DFT results

wurtzite GaN (space group #186), Mn substituting for Ga, charge -1, spin 5/2, about C3v symmetry, nucleus: Ga with 4 N at 1.95 Å, 5.18 Å from the atom with the most spin by DD-PBE0 on HSE06 geometries (remark: the isotropic part lacks core polarization) → Fermi contact term for ⁶⁹Ga 2.11 MHz, ⁶⁹Ga anisotropic hyperfine parameter b (A∥ = a + 2b) 0.25 MHz
beta-Ga₂O₃ (space group #12), Mg substituting for Ga, charge +1, spin 1, on the Ga site with 6 O at a mean 2.00 Å, about C1 symmetry, nucleus: Ga with 4 O at 1.82 to 1.90 Å, 4.3 Å from the atom with the most spin, mean of 2 alike by r2SCAN on HSE06 geometries (remark: the isotropic part lacks core polarization; in a test radical the isotropic part was over 25% off the all-electron value) → Fermi contact term for ⁶⁹Ga -23.1 MHz, ⁶⁹Ga anisotropic hyperfine parameter b (A∥ = a + 2b) 0.49 MHz
ZnGaInO₄ (space group #10), Mg substituting for Zn complexed with an O self-interstitial, Ga and Zn ordered in rows, charge +1, spin 1/2, about Cs symmetry, nucleus: Ga with 5 O at 1.87 to 2.14 Å, 4.49 Å from the atom with the most spin, mean of 2 alike by PBEsol on HSE06 geometries (remark: the isotropic part lacks core polarization) → Fermi contact term for ⁶⁹Ga -7.05 MHz, ⁶⁹Ga anisotropic hyperfine parameter b (A∥ = a + 2b) 0.72 MHz
ZB GaAs, missing Ga atom complexed with a H interstitial, charge 0, spin 1, about Cs symmetry, nucleus: Ga with 4 As at 2.45 to 2.47 Å, 2.45 Å from the atom with the most spin, mean of 2 alike by PBEsol on HSE06 geometries (remark: the ground state is unsure; not a gapped ground state in this method; rough, as it's sensitive to the k-mesh; the isotropic part lacks core polarization) → Fermi contact term for ⁶⁹Ga -4.03 MHz, ⁶⁹Ga anisotropic hyperfine parameter b (A∥ = a + 2b) 2.94 MHz
3C-GaP, P self-interstitial, charge 0, spin 1/2, about Cs symmetry, nucleus: Ga with 4 P at 2.36 to 2.37 Å, 5.42 Å from the atom with the most spin, mean of 2 alike by r2SCAN on HSE06 geometries (remark: the isotropic part lacks core polarization; in a test radical the isotropic part was over 25% off the all-electron value) → Fermi contact term for ⁶⁹Ga 25.3 MHz, ⁶⁹Ga anisotropic hyperfine parameter b (A∥ = a + 2b) 3.20 MHz
alpha-quartz SiO2 (space group P3221), C on O's site next to Ga on Si's site, charge -1, spin 1, about C1 symmetry, nucleus: Ga with 3 O at 1.81 to 1.82 Å and 1 C at 1.89 Å, part of the defect, 1.89 Å from the atom with the most spin by HSE06 (remark: the isotropic part lacks core polarization) → Fermi contact term for ⁶⁹Ga -91.2 MHz, ⁶⁹Ga anisotropic hyperfine parameter b (A∥ = a + 2b) -4.75 MHz